First-principles data

extra O atom at an interstitial site near the amorphous Hf0.5Zr0.5O2/amorphous SiO2 interface, 5.8 Å inside a-Hf0.5Zr0.5O2 from interface 2, coordinated by 2 O (q = +2) or by 1 Hf and 2 Zr (q = -2) by HSE06 (remark: one site in one model; its depth differs with its charge; this method missed its lab check) => E(+2/0) − EV, with EV of amorphous Hf0.5Zr0.5O2 1.18 eV, (+2/0) charge transition level below the CBM of amorphous Hf0.5Zr0.5O2 4.13 eV, E(+2/0) − EV, with EV of amorphous SiO2 1.76 eV, (+2/0) charge transition level below the CBM of amorphous SiO2 5.71 eV